1. Si2ON2 (Cmc21), Ga on Si's site: DFT-HSE06 distance from the Ga atom to its nearest neighbour, N (charge -3) 1.95 Å, displacement of the Ga atom from the lattice site (charge -3) 0.45 Å
2. amorphous Si3N4 with 4.3 NH2 and 4.3 NH per nm², tetrakis(dimethylamido)hafnium adsorbed on a full inhibitor layer of trichloro(propyl)silane (bound by Si(nPr)Cl3 + H* → SiC3H7Cl2* + HCl; 2.6 per nm²), less one molecule per cell,, 1.16 nm² cell, gas at 10 Pa: transition-state theory on HSE06-D3(BJ)//r2SCAN+rVV10 (remark: not checked against measurements; a better pose may have been missed; one patch of a glass that a learned potential made; the slab has a lower form; with estimated vibrations) log10 of the equilibrium fractional coverage by the intact molecule, ignoring reactions (250 °C) -9.5